Formula; Case; Theory; Remark; Result
non-crystalline 58.2SiO2·22Al2O3·19.9Sc2O3; -; a learned potential; -; "density 2.815 g/cm³; number density 76.735 atoms/nm³; mean coordination of the cations 4.581"
amorphous Si2N2O; C on Si's site, mean over sites; HSE06; "this method failed its lab check in oxides; a learned potential made the glass; the carrier often lies away from the defect"; "transition level above valence band (+1/0) 0.65 eV; transition level below conduction band (+1/0) 4.03 eV"
a-Ti53Cu15Si32; -; r2SCAN; a learned potential made the glass; "density 4.847 g/cm³; mean coordination 11.823; mean bond length 2.766 Å; formation energy -0.415 eV/atom"
non-crystalline Ge21Sb29S50; -; r²SCAN+rVV10; a learned potential made the glass; "harmonic heat capacity (500 K) 0.363 J/(g K); harmonic heat capacity (600 K) 0.367 J/(g K)"